Computed values

We ran PBEsol on Co12 Ta1 Ti1 W2 in Amm2 (-1.5% isotropic strain within the (001) plane) and found that its electronic density of states near the Fermi level (within about 0.4 eV) is 0.948 states/eV per atom and its avg. in-plane stress (+ = tension) is -9.200 GPa.

We ran revTPSS on ordered VMoGe1.5Si2.5 in Amm2 and found that its electronic density of states near the Fermi level (within about 0.4 eV) is 0.354 states/eV per atom.

We ran RPBE on C1 Mo5 N7 Ti3 in Cm and found that its electronic density of states near the Fermi level (within about 0.4 eV) is 0.406 states/eV per atom.

When Zn2SeTe in Pmmm is calculated with vdW-DF-cx (remark: doubtful), the electronic density of states near the Fermi level (within about 0.4 eV) is 0.340 states/eV per atom.

When Fe3NiB2 in Cmcm (+1% biaxial strain in the (001) plane) is calculated with LDA, the electronic density of states near the Fermi level (within about 0.4 eV) is 0.711 states/eV per atom, the spin polarization near EF is -23.35 % and the largest atomic spin magnetic moment is 2.232 μB.

We ran r2SCAN on Co1 Cu1 Ni1 Rh1 in C2 and found that its electronic density of states near the Fermi level (within about 0.4 eV) is 0.898 states/eV per atom, its spin polarization near EF is -60.68 % and its largest atomic spin magnetic moment is 2.151 μB.

We ran optB88-vdW on NaLaCu10 in P6/mmm (on the lattice of NaLaPd10) and found that its electronic density of states near the Fermi level (within about 0.4 eV) is 0.422 states/eV per atom.

We ran PBE on Fe3 Pt2 in P4/mmm (ferromagnetic) and found that its electronic density of states near the Fermi level (within about 0.4 eV) is 0.801 states/eV per atom, its spin polarization near EF is -41.11 % and its largest atomic spin magnetic moment is 2.973 μB.